- LiLa2NbO6 (R-3, rhombohedral): derived from G0W0 with the Bethe-Salpeter equation (from r2SCAN) calculated absolute difference between the optical band gap and 5.2 eV 0.36 eV
- LiAlSeBr2 (Cc, monoclinic): derived from G0W0 with the Bethe-Salpeter equation (from r2SCAN) calculated absolute difference between the optical band gap and 5.2 eV 0.13 eV
- BaMgS2 (Cmcm): derived from G0W0 with the Bethe-Salpeter equation (from r2SCAN) calculated absolute difference between the optical band gap and 5.2 eV 1.41 eV